DFT results

ZnS (F$\bar{4}$3m, no. 216), interstitial Ag at the core of the 30° Shockley partial dislocation with Zn core atoms, Burgers vector 1/6⟨112⟩, line along ⟨110⟩, glide plane (111), core structure: glide set, unreconstructed, one defect per 15.2 Å of line by r²SCAN (remark: this method missed its lab check in Si; includes the potential of a charged line, which depends on the cell) → segregation energy to the dislocation for charge state +1, sign chosen so that positive means attraction 0.22 eV, segregation energy to the dislocation for charge state -1, sign chosen so that positive means attraction 2.96 eV
SiC (F$\bar{4}$3m, no. 216), interstitial B at the core of the 90° Shockley partial dislocation with Si core atoms, Burgers vector 1/6⟨112⟩, line along ⟨110⟩, glide plane (111), core structure: glide set, with the double-period reconstruction, one defect per 12.3 Å of line by r²SCAN (remark: this method missed its lab check in Si) → defect–dislocation binding energy at midgap E$_{F}$, q = +1 at the core and q = +3 in the bulk, positive for attraction 2.98 eV, segregation energy to the dislocation for charge state +3, sign chosen so that positive means attraction 1.38 eV, segregation energy to the dislocation for charge state +2, sign chosen so that positive means attraction 2.27 eV, segregation energy to the dislocation for charge state +1, sign chosen so that positive means attraction 3.35 eV
Au (Fm$\bar{3}$m, no. 225), He on an interstitial site at the 90° (edge) 1/2⟨110⟩ dislocation, b = 1/2⟨110⟩, line direction ⟨112⟩, slip plane (111), defect spacing of 10.0 Å along the line by RPBE on PBEsol geometries (remark: the same calculation in r2SCAN missed its lab check in other metals) → E$_{b}$ to the dislocation, positive if attractive 1.19 eV
GaN (P63mc), interstitial Cu at the threading screw (c-type) dislocation, Burgers vector [0001], line along [0001], lowest core structure found, one defect per 10.4 Å of line by r²SCAN (remark: this method missed its lab check in Si) → segregation energy to the dislocation for charge state +1, sign chosen so that positive means attraction 3.39 eV
GaAs (F$\bar{4}$3m, no. 216), As-site P at a perfect (undissociated) screw dislocation, Burgers vector 1/2⟨110⟩, line along ⟨110⟩, core structure: glide set, reconstructed with a double period, one defect per 16.0 Å of line by HSE06 on r2SCAN geometries (remark: the same calculation in r2SCAN missed its lab check in Si) → defect–dislocation binding energy at E$_{F}$ = E$_{V}$ + 0.17 eV, positive for attraction 0.05 eV, defect–dislocation binding energy at E$_{F}$ = E$_{V}$ + 1.16 eV, positive for attraction 0.11 eV
AlAs (F-43m), B on Al's site at the As core of the 30° Shockley partial, Burgers vector 1/6⟨112⟩, line along ⟨110⟩, glide plane (111), core structure: glide set, with its core atoms paired along the line, one defect per 16.1 Å of line by HSE06 on r2SCAN geometries (remark: the same calculation in r2SCAN missed its lab check in Si) → defect–dislocation binding energy at E$_{F}$ = E$_{V}$ + 0.68 eV, positive for attraction 0.32 eV, defect–dislocation binding energy at E$_{F}$ = E$_{V}$ + 1.34 eV, positive for attraction 0.37 eV
Si (Fd-3m), Fe on Si's site at the 90° Shockley partial, Burgers vector 1/6⟨112⟩, line along ⟨110⟩, glide plane (111), core structure: glide set, with the single-period reconstruction, one defect per 15.4 Å of line by r²SCAN (remark: this method missed its lab check) → defect–dislocation binding energy at E$_{F}$ = E$_{V}$ + 0.08 eV, positive for attraction 1.41 eV, defect–dislocation binding energy at E$_{F}$ = E$_{V}$ + 0.59 eV, positive for attraction 1.28 eV
InP (F$\bar{4}$3m, no. 216), V_In at the P core of the perfect 60° dislocation, Burgers vector 1/2⟨110⟩, line along ⟨110⟩, glide plane (111), core structure: glide set, with a 5/7 ring and a single period, one defect per 16.7 Å of line by HSE06 on r2SCAN geometries (remark: the same calculation in r2SCAN missed its lab check in Si; the core shifts or is rebuilt, so it depends on the defects' spacing; includes the potential of a charged line, which depends on the cell; a neighbour fills the vacancy at the core or in the bulk) → segregation energy to the dislocation for charge state +1, sign chosen so that positive means attraction 2.01 eV
Nb (Im$\bar{3}$m, no. 229), C_i at the pure screw dislocation, b = (1/2)⟨111⟩,, b = 1/2⟨111⟩, line direction ⟨111⟩, defect spacing of 8.5 Å along the line by r2SCAN on PBEsol geometries (remark: this method missed its lab check in other metals) → E$_{b}$ to the dislocation, positive if attractive 0.17 eV
GaP (F-43m), Ni on Ga's site at the Ga core of the perfect 60° dislocation, Burgers vector 1/2⟨110⟩, line along ⟨110⟩, glide plane (111), core structure: glide set, with a 5/7 ring and a single period, one defect per 15.4 Å of line by dielectric-dependent r2SCAN hybrid on r2SCAN geometries (remark: the same calculation in r2SCAN missed its lab check in Si) → defect–dislocation binding energy at midgap E$_{F}$, q = 0 at the core and q = -1 in the bulk, positive for attraction 0.37 eV
GaSb (F-43m), C on Sb's site at the Sb core of the 90° Shockley partial, Burgers vector 1/6⟨112⟩, line along ⟨110⟩, glide plane (111), core structure: glide set, with the double-period reconstruction, one defect per 17.3 Å of line by dielectric-dependent r2SCAN hybrid on r2SCAN geometries (remark: the same calculation in r2SCAN missed its lab check in Si; includes the potential of a charged line, which depends on the cell; an electronic state is unsure) → segregation energy to the dislocation for charge state -1, sign chosen so that positive means attraction 0.97 eV
ZnO (P63mc), N on O's site at the perfect basal screw dislocation, Burgers vector 1/3⟨11-20⟩, line along ⟨11-20⟩, core structure: shuffle set, in the middle of a six-membered ring, one defect per 12.9 Å of line by r²SCAN (remark: this method missed its lab check in Si) → defect–dislocation binding energy at E$_{F}$ = E$_{V}$ + 0.01 eV, positive for attraction 0.51 eV, defect–dislocation binding energy at E$_{F}$ = E$_{V}$ + 1.19 eV, positive for attraction 0.14 eV
CdTe (F$\bar{4}$3m, no. 216), substitutional S on the Te site at the Cd-core 30° Shockley partial, Burgers vector 1/6⟨112⟩, line along ⟨110⟩, glide plane (111), core structure: glide set, unreconstructed, one defect per 18.5 Å of line by dielectric-dependent r2SCAN hybrid on r2SCAN geometries (remark: the same calculation in r2SCAN missed its lab check in Si) → segregation energy to the dislocation for charge state 0, sign chosen so that positive means attraction 0.14 eV
Ta (Im$\bar{3}$m, no. 229), substitutional Os on the Ta site at the 1/2⟨111⟩ screw dislocation, b = 1/2⟨111⟩, line direction ⟨111⟩, defect spacing of 8.5 Å along the line by GGA-PBEsol (remark: the same calculation in r2SCAN missed its lab check; only the best place tried, as it's hardly bound or is repelled) → E$_{b}$ to the dislocation, positive if attractive -0.06 eV
Al (Fm$\bar{3}$m, no. 225), substitutional Pt (Al site) at the 1/2⟨110⟩ dislocation of 60° character, b = 1/2⟨110⟩, line direction ⟨110⟩, slip plane (111), defect spacing of 8.5 Å along the line by r2SCAN on PBEsol geometries (remark: this method missed its lab check) → E$_{b}$ to the dislocation, positive if attractive 0.25 eV
W (Im-3m), Au on W's site at the 1/2⟨111⟩ edge dislocation, Burgers vector 1/2⟨111⟩, line along ⟨112⟩, glide plane (110), one defect per 7.7 Å of line by r2SCAN on PBEsol geometries (remark: this method missed its lab check) → E$_{b}$ to the dislocation, positive if attractive 1.56 eV
Ge (Fd$\bar{3}$m, no. 227), Ge-site In at a perfect (undissociated) screw dislocation, Burgers vector 1/2⟨110⟩, line along ⟨110⟩, core structure: glide set, reconstructed with a double period, one defect per 16.1 Å of line by r²SCAN (remark: this method missed its lab check in Si; the clean core has a lower form, which was corrected for; the clean dislocation would itself be charged) → segregation energy to the dislocation for charge state -1, sign chosen so that positive means attraction 0.37 eV